Computed values

According to r2SCAN meta-GGA, AuSb (space group Fm-3m) has a density of states within about 0.4 eV of the Fermi level of 0.481 states/eV per atom.

At the GGA-PBEsol level, a vanadium substitutional on titanium (site 3 of 3) in Ti3Ta2NbRu6 (space group Fmm2) (1 in 6) shows a density of states within about 0.4 eV of the Fermi level of 1.069 states/eV per atom, a spin polarisation near the Fermi level of 9.82 %, a net spin moment of the cell of 1.994 μB and a largest spin moment on one atom of 1.198 μB.

At the r2SCAN meta-GGA level, a neutral In vacancy in Hf6In2N (space group Fm-3m) (36-atom cell) shows a density of states within about 0.4 eV of the Fermi level of 0.821 states/eV per atom.

According to GGA-PBEsol, an O_i (q = 0) center in BaPtBiO6 (space group P312) (27-atom cell) has a density of states within about 0.4 eV of the Fermi level of 0.566 states/eV per atom.

At the HSE06 hybrid DFT level, a V_Pd (q = 0) center (4-fold site) in La2Pd3AgGe4 (space group P-4m2) (30-atom cell) shows a density of states within about 0.4 eV of the Fermi level of 0.379 states/eV per atom.

At the r2SCAN meta-GGA level, a V_Ni (q = 0) center (site 1 of 4) in Hf2Ni9Sn (space group P4/mmm) (48-atom cell) shows a density of states within about 0.4 eV of the Fermi level of 0.370 states/eV per atom.

At the HISS level, a Co_Ni center in Zr5NiSb3 (space group P63/mcm) (1 in 4) (remark: doubtful: the cells may be in different spin or electronic states, so their differences needn't come from the stated change) shows a density of states within about 0.4 eV of the Fermi level of 0.461 states/eV per atom.

According to HSE06 hybrid DFT, a Sn_Ga center (site 2 of 3) in La2CuGa4Al3 (space group C222) (1 in 12) has a density of states within about 0.4 eV of the Fermi level of 0.266 states/eV per atom.

At the BLYP level, a neutral H interstitial in TiHf5C5N (space group P2/m) (24-atom cell) shows a density of states within about 0.4 eV of the Fermi level of 0.180 states/eV per atom.

At the r2SCAN+SOC level, a Pt_Pd center (next to 8 Au and 4 Pd) in Pd3Au4Bi (space group I4/mmm) (1 in 15) shows a density of states within about 0.4 eV of the Fermi level of 0.451 states/eV per atom.

According to HSE06 hybrid DFT, a Ga_Zn center (site 2 of 3) in La2Zn4Al3Si (space group C222) (1 in 12) has a density of states within about 0.4 eV of the Fermi level of 0.216 states/eV per atom.

According to MS0, InSb-IV (space group Cmcm) (remark: doubtful) has a density of states within about 0.4 eV of the Fermi level of 0.357 states/eV per atom.

At the r2SCAN meta-GGA level, a Cu_Li center in Li2MgIn (space group Fm-3m) (1 in 16) shows a density of states within about 0.4 eV of the Fermi level of 0.264 states/eV per atom.

According to HSE06 hybrid DFT, a Cd_Zr center in ZrSi2 (space group C2/c) (1 in 10) has a density of states within about 0.4 eV of the Fermi level of 0.177 states/eV per atom.

At the r2SCAN meta-GGA level, a Ni_Co center in L12-ordered CoPt3 (1 in 8) shows a density of states within about 0.4 eV of the Fermi level of 0.842 states/eV per atom, a spin polarisation near the Fermi level of -22.33 % and a largest spin moment on one atom of 2.276 μB.

According to r2SCAN meta-GGA, a Ti_Mn center (next to 4 Mn and 4 Sn) in Mn2CoSn (space group F-43m) (1 in 16) (remark: doubtful: the run may have ended in a false, metastable or unconverged electronic or spin state) has a density of states within about 0.4 eV of the Fermi level of 0.402 states/eV per atom, a spin polarisation near the Fermi level of 0.30 %, a net spin moment of the cell of 69 μB and a largest spin moment on one atom of 3.923 μB.

According to HSE06 hybrid DFT, a Cu_Ni center in Y3Pt2Ni (space group P4/mmm) (11.1% Cu) (remark: doubtful: the k-mesh, or the interpolation on it, may be too coarse) has a density of states within about 0.4 eV of the Fermi level of 0.436 states/eV per atom.

According to MVS, a neutral S vacancy in InAlS2 (space group I4/mcm) (32-atom cell) has a density of states within about 0.4 eV of the Fermi level of 0.009 states/eV per atom.

At the r2SCAN+SOC level, a V_Ta (q = 0) center (site 1 of 2) in TaWC (space group P-3m1) (48-atom cell) shows a density of states within about 0.4 eV of the Fermi level of 0.383 states/eV per atom.

According to HSE06 hybrid DFT, a Ta_Sb center in famatinite Cu3SbS4 (space group I-42m) (1 in 4) has a density of states within about 0.4 eV of the Fermi level of 0.023 states/eV per atom.

At the r2SCAN+rVV10 level, a Ca_Sn (q = 0) center (5-fold site) in Ca2Pt4AuSn3 (space group P-4m2) (30-atom cell) shows a density of states within about 0.4 eV of the Fermi level of 0.385 states/eV per atom.

At the HSE06 hybrid DFT level, an Ag_Mn center in L10 PtMn (1 in 16) shows a density of states within about 0.4 eV of the Fermi level of 0.250 states/eV per atom, a spin polarisation near the Fermi level of -2.35 %, a net spin moment of the cell of 4.456 μB and a largest spin moment on one atom of 4.433 μB.

According to HSE12s, Ba substituting for Ti in Ti3Sn (space group Pm-3m) (1 in 24) has a density of states within about 0.4 eV of the Fermi level of 0.904 states/eV per atom.

According to r2SCAN+rVV10, VCo3Ni3 (space group P63/m) (remark: doubtful) has a density of states within about 0.4 eV of the Fermi level of 0.740 states/eV per atom, a spin polarisation near the Fermi level of -27.92 % and a largest spin moment on one atom of 1.873 μB.